At the PBEsol level, orthorhombic B5PAs2Sb2 (Imm2) shows a G_VRH of 110.7 GPa, an aggregate Young's modulus Y (VRH) of 258.0 GPa, a Poisson's ratio (Hill) of 0.165, an estimated Vickers hardness (empirical correlation) of 16.72 GPa and a polycrystalline longitudinal sound velocity of 7.154 km s⁻¹.
At the PET-OMat-S (machine-learned potential) level, orthorhombic Mg2PdGa3 (Pmm2) shows a G_VRH of 18.50 GPa, an aggregate Young's modulus Y (VRH) of 50.66 GPa, a Poisson's ratio (Hill) of 0.369, a polycrystalline longitudinal sound velocity of 3.990 km s⁻¹, a transverse elastic wave velocity in the polycrystal of 1.816 km s⁻¹ and an elastic-constant Debye temperature TD of 232.7 K.
According to MACE-MPA-0 (machine-learned potential), Ca4La2AlInO2 (I4/mmm) has a G_VRH of 37.76 GPa, an aggregate Young's modulus Y (VRH) of 92.65 GPa, a highest phonon frequency at q = 0 for the cell used in the calculation of 266.8 1/cm, a Poisson's ratio (Hill) of 0.227, a polycrystalline longitudinal sound velocity of 5.041 km s⁻¹ and a transverse elastic wave velocity in the polycrystal of 2.996 km s⁻¹.
At the PET-OMAD-S (machine-learned potential) level, rhombohedral GaAlNP (R3m) shows a G_VRH of 53.80 GPa, an aggregate Young's modulus Y (VRH) of 139.0 GPa, a C11 of 177.8 GPa, a C12 of 68.00 GPa, a C13 of 67.28 GPa and a C33 of 251.8 GPa.
At the rev-vdW-DF2 level, orthorhombic CsK2LiCl4 (Cmmm) shows a G_VRH of 9.38 GPa, an aggregate Young's modulus Y (VRH) of 24.19 GPa, a highest phonon frequency at q = 0 for the cell used in the calculation of 230.3 1/cm, a Poisson's ratio (Hill) of 0.290, a polycrystalline longitudinal sound velocity of 3.532 km s⁻¹ and a transverse elastic wave velocity in the polycrystal of 1.921 km s⁻¹.
According to PET-OMAD-S (machine-learned potential), trigonal InGa5P6 (P31m) has a G_VRH of 41.54 GPa, an aggregate Young's modulus Y (VRH) of 105.4 GPa, a C11 of 133.3 GPa, a C12 of 54.35 GPa, a C13 of 36.95 GPa and a C33 of 159.5 GPa.
According to PET-OMAD-S (machine-learned potential), hexagonal CaO (calcium oxide) (P6_3/mmc) has a G_VRH of 35.74 GPa, an aggregate Young's modulus Y (VRH) of 94.94 GPa, an energy relative to the rock-salt phase of 86.62 meV atom⁻¹ and a Poisson's ratio (Hill) of 0.328. Experimentally, CaO (Fm-3m) has a Young's modulus of 181 GPa (polycrystal, 273 K). Experimentally, CaO (lime, Fm-3m) has a Poisson's ratio of 0.21. Experimentally, CaO (rock salt, Fm-3m) has a shear modulus of 81.4 GPa (298 K, Hill average of single-crystal constants, ultrasonic pulse).
According to SevenNet-0 (machine-learned potential), tetragonal La2Pd2PSbO2 (P4mm) (remark: doubtful: it relaxed to a cell whose proportions differ from the given one's by over 8%) has a G_VRH of 28.51 GPa, an aggregate Young's modulus Y (VRH) of 76.88 GPa, a C11 of 126.8 GPa, a C12 of 68.68 GPa, a C13 of 68.34 GPa and a C33 of 101.7 GPa.
According to HSE06, NbCo2Pt (Fm-3m) (remark: doubtful: the cell is unstable against strain in DFT) has a G_VRH of 83.99 GPa, an aggregate Young's modulus Y (VRH) of 222.2 GPa, a C11 of 249.1 GPa, a C12 of 189.5 GPa, a C44 of 162.6 GPa and a Poisson's ratio (Hill) of 0.323.
According to PBEsol, tetragonal AgGa3As2S2 (P-4m2) has a G_VRH of 30.28 GPa, an aggregate Young's modulus Y (VRH) of 79.36 GPa, a C11 of 122.3 GPa, a C12 of 31.57 GPa and a C13 of 55.78 GPa.
According to PET-MAD-S 1.6+D3(BJ) (machine-learned potential), monoclinic Ba4AsSe2F (P2/m) has a G_VRH of 21.24 GPa, an aggregate Young's modulus Y (VRH) of 52.91 GPa, a Poisson's ratio (Hill) of 0.246, a polycrystalline longitudinal sound velocity of 3.587 km s⁻¹, a transverse elastic wave velocity in the polycrystal of 2.082 km s⁻¹ and an elastic-constant Debye temperature TD of 212.4 K.
At the SevenNet-0 (machine-learned potential) level, tetragonal K2BiO3F (I4mm) shows a G_VRH of 24.76 GPa, an aggregate Young's modulus Y (VRH) of 62.66 GPa, a C11 of 107.3 GPa, a C12 of 22.24 GPa, a C13 of 23.97 GPa and a C33 of 59.75 GPa.
According to PBEsol, thortveitite-type Sc2Ge2O7 (C2/m) has a G_VRH of 55.40 GPa, an aggregate Young's modulus Y (VRH) of 147.9 GPa, a Poisson's ratio (Hill) of 0.335, a polycrystalline longitudinal sound velocity of 7.277 km s⁻¹, a transverse elastic wave velocity in the polycrystal of 3.624 km s⁻¹ and an elastic-constant Debye temperature TD of 522.7 K.
At the PET-MAD-S 1.6 (machine-learned potential) level, orthorhombic BaAu2SnSe4 (I222) shows a G_VRH of 10.36 GPa, an aggregate Young's modulus Y (VRH) of 28.04 GPa, a Poisson's ratio (Hill) of 0.353, a polycrystalline longitudinal sound velocity of 2.578 km s⁻¹, a transverse elastic wave velocity in the polycrystal of 1.229 km s⁻¹ and an elastic-constant Debye temperature TD of 133.6 K.
According to SevenNet-0 (machine-learned potential), YLaPdCu (F-43m) has a G_VRH of 11.36 GPa, an aggregate Young's modulus Y (VRH) of 32.29 GPa, a C11 of 87.24 GPa, a C12 of 58.38 GPa, a C44 of 9.68 GPa and a Poisson's ratio (Hill) of 0.421.
At the PBEsol level, trigonal Cd5ZnSe3Te3 (P3m1) shows a G_VRH of 15.20 GPa, an aggregate Young's modulus Y (VRH) of 41.17 GPa, a C11 of 67.98 GPa, a C12 of 38.04 GPa and a C13 of 32.42 GPa.
According to PBEsol, monoclinic Ba2SrB2O6 (C2/m) has a G_VRH of 33.49 GPa, an aggregate Young's modulus Y (VRH) of 88.38 GPa, a Poisson's ratio (Hill) of 0.320, a polycrystalline longitudinal sound velocity of 5.004 km s⁻¹ and a transverse elastic wave velocity in the polycrystal of 2.577 km s⁻¹.
At the PET-OMat-S (machine-learned potential) level, triclinic In2BAlSb2P2 (P1) shows a G_VRH of 35.94 GPa, an aggregate Young's modulus Y (VRH) of 90.62 GPa, a Poisson's ratio (Hill) of 0.261, an estimated Vickers hardness (empirical correlation) of 5.426 GPa, a polycrystalline longitudinal sound velocity of 4.775 km s⁻¹ and a transverse elastic wave velocity in the polycrystal of 2.716 km s⁻¹.
At the MACE-MPA-0 (machine-learned potential) level, TaCu2In (Fm-3m) shows a G_VRH of 52.14 GPa, an aggregate Young's modulus Y (VRH) of 141.3 GPa, a C11 of 189.0 GPa, a C12 of 149.1 GPa, a C44 of 97.03 GPa and a Poisson's ratio (Hill) of 0.355.
According to LDA, HgZnSTe (I212121) has a G_VRH of 21.56 GPa, an aggregate Young's modulus Y (VRH) of 57.83 GPa, a Poisson's ratio (Hill) of 0.341, a polycrystalline longitudinal sound velocity of 3.603 km s⁻¹, a transverse elastic wave velocity in the polycrystal of 1.769 km s⁻¹ and an elastic-constant Debye temperature TD of 200.6 K.
According to PBEsol, monoclinic Si3CO8 (C2) has a G_VRH of 24.69 GPa, an aggregate Young's modulus Y (VRH) of 64.93 GPa, a Poisson's ratio (Hill) of 0.315, a polycrystalline longitudinal sound velocity of 6.434 km s⁻¹ and a transverse elastic wave velocity in the polycrystal of 3.346 km s⁻¹.
According to PET-OMat-S (machine-learned potential), BaCu2O4 (I41/a) has a G_VRH of 31.27 GPa, an aggregate Young's modulus Y (VRH) of 85.20 GPa, a C11 of 130.8 GPa, a C12 of 68.15 GPa, a C13 of 85.20 GPa and a C33 of 233.9 GPa.
According to PET-OMat-S (machine-learned potential), tetragonal Mg2Zr2Li (I4/mmm) (remark: doubtful: it relaxed to a cell whose proportions differ from the given one's by over 8%) has a G_VRH of 26.84 GPa, an aggregate Young's modulus Y (VRH) of 69.05 GPa, a C11 of 71.16 GPa, a C12 of 44.81 GPa, a C13 of 43.84 GPa and a C33 of 77.30 GPa.
According to PBEsol, YSc2InN4 (I4/mmm) has a G_VRH of 122.2 GPa, an aggregate Young's modulus Y (VRH) of 301.8 GPa, a C11 of 341.5 GPa, a C12 of 100.5 GPa and a C13 of 120.3 GPa.